First-principles data

* amorphous HfO2 on amorphous In3GaZn2O8, O atom (bonded to 3 Hf at 2.03 to 2.12 Å; 2.4 Å from the defect's centre; 3.2 Å into the amorphous HfO2 from the interface) at an O vacancy (charge 0; 5.5 Å into the amorphous HfO2 from the interface) in a stack: HSE06 ΔSCF (remark: atoms' shifts narrowly missed their lab check; one small model of the interface) O 1s core-level shift relative to the same atom in the defect-free structure 0.01 eV
* amorphous ternary oxide containing indium and gallium in a mole ratio of 1 to 2, Ga atom (bonded to 5 O; 3.42 Å from the defect) at interstitial H (charge -1; as H on metal; nearest metals Ga at 1.7 Å, Ga at 1.9 Å, In at 3.3 Å, Ga at 3.4 Å and Ga at 3.4 Å): LAK on r²SCAN geometries (remark: such values missed their lab check; a learned potential made the glass; usually not the lowest form at this charge) C_Q(⁷¹Ga) -25.2 MHz
* amorphous ternary oxide containing indium and zinc in a mole ratio of 1 to 5, H atom (neighbours Zn at 1.61 Å (which has 3 O), Zn at 1.66 Å (3 O); nearest O at 2.27 and 2.67 Å) at interstitial H (charge -1; as H on metal; nearest metals Zn at 1.6 Å, Zn at 1.7 Å, Zn at 2.4 Å, Zn at 2.5 Å and In at 3.1 Å): DFT (r2SCAN) (remark: such values missed their lab check, which had only other elements; a learned potential made the glass; usually not the lowest form at this charge) quadrupolar coupling C_Q(²H) 0.072 MHz, asymmetry η$_Q$ of the quadrupole coupling tensor 0.49
* reaction Ru(cymene)(chd)* → Ru(cymene)* + chd* on Ru(0001) precovered with 5.0 O per nm², 1.59 nm² cell, chd: 1,3-cyclohexadiene, cymene: p-cymene: optB88-vdW//rev-vdW-DF2 (remark: the same calculation in rev-vdW-DF2 missed its lab check on clean surfaces' barriers; the barrier may be too high, as the path starts above the reactants' lowest state; the path may rise further; only an estimate, as no saddle converged) intrinsic activation energy of the surface step, from the adsorbed reactant 1.58 eV
* orthorhombic (Pca2_1) HfO$_2$(111) ferroelectric capacitor with Ru(0001) electrodes at zero bias, 6 cation planes thick, hcp Ru strained to fit the film, abrupt single-domain model, polarization counted from cubic fluorite, with 1/2 O removed for each outermost cation at its top interface, polarized away from the top interface: PBEsol with a finer k-mesh on r²SCAN+rVV10 geometries (remark: the same calculation in HSE06 missed its lab check) electron barrier height for polarization directed away from the interface 1.65 eV, electron injection barrier at the electrode to which the polarization points 2.01 eV, p-type Schottky barrier with polarisation pointing away from the interface 2.71 eV, hole injection barrier at the electrode to which the polarization points 2.36 eV
* HfZrO4 (space group P-1), Gd on Hf's site, an ordered alloy: r²SCAN with HSE06 band edges (remark: a further charge may be stable; this method missed its lab check) highest thermodynamically stable charge state 1 e, lowest thermodynamically stable charge state -1 e
* Hf$_{0.5}$Zr$_{0.5}$O$_2$, tetragonal, S.G. P42/nmc, cation sites 3.12% Ge and 3.12% Ce, stress-free, one quasi-random Hf15Zr15GeCeO64 cell: DFT (r2SCAN) (remark: not checked against measurements) shortest edge length of the pseudo-cubic unit cell 5.082 Å, middle pseudocubic lattice parameter 5.085 Å, longest pseudocubic lattice constant 5.229 Å
* first transition state in the aqueous cleavage of the Ge-Ge bond of GeH(OH)2-GeH3 (a cluster model of germanium) by water (helped by H3PO4), 3 further explicit waters, etchant at 1 mol/L, direct path with no adduct; at this point: Ge-O forms, Ge-Ge breaks and H transfer: ωB97M-V/SMD//B3LYP-D4 Ge-Ge Wiberg bond order (bond to the leaving group) 0.18, net atomic charge of the germanium centre from intrinsic atomic orbitals 1.45 e, q$_{IAO}$(leaving Ge) -0.37 e, Ge-O WBO (bond being formed) 0.70